Simulation summary

* cubic Ga₄C (gallium carbide) (No. 221): DFT (r2SCAN) theoretical band-gap energy 0.00 eV
* monoclinic Cd₃HgS₃Se (No. 6), -1.5% strain applied along the [001] axis: GLLB-SC theoretical band-gap energy 1.36 eV
* GeSi5N8 (Pm): PW91 theoretical band-gap energy 4.10 eV
* monoclinic Pt-Pd-Ni compound PtPdNi₂ (No. 8), FM ordering: DFT (PBEsol) theoretical band-gap energy 0.00 eV
* ZnSiN2 (R3m): hybrid DFT (HSE06) theoretical band-gap energy 2.06 eV
* zinc blende BP (No. 216): HSEsol theoretical band-gap energy 1.90 eV; vs experiment: band gap = 2.0 eV (zinc blende)
* trigonal ordered Cd₀.₅Zn₀.₅S (No. 156), (0001)-plane biaxial strain: -1.2%: hybrid DFT (HSE06) theoretical band-gap energy 2.42 eV
* cubic ZnCr₂S₄ (zinc chromium sulfide) (No. 227), same cell size and shape as CdCr₂S₄: r2SCAN+rVV10 theoretical band-gap energy 1.16 eV
* HfZr2TiO8 (Pm): DFT (r2SCAN) theoretical band-gap energy 3.46 eV
* monoclinic Sn₆C₅Ge (No. 8): revTPSS theoretical band-gap energy 0.00 eV
* rhombohedral ordered CdSe₀.₅Te₀.₅ (No. 160), same cell size and shape as Hg₂SeTe: HSE03 theoretical band-gap energy 0.89 eV
* Pb3C2Ge (P3m1), +4.5% uniaxial strain along [0001], other dimensions held: PW91 theoretical band-gap energy 0.00 eV